First-principles data

Calculations on TiNbIn (space group #107) (lattice fixed to that of HfNbIn) with rev-vdW-DF2 yield a N(E) within ~0.2 eV of EF of 1.317 states/eV per atom and a mean Fermi speed of 2.235 10⁵ m/s. Calculations on Zr3SSeTe4 (space group #156) ((0001) biaxial strain, ε = +1%) with rVV10 yield a N(E) within ~0.2 eV of EF of 0.218 states/eV per atom, a strain energy of 1.595 meV atom⁻¹ and a mean biaxial stress (tension positive) of 0.818 GPa.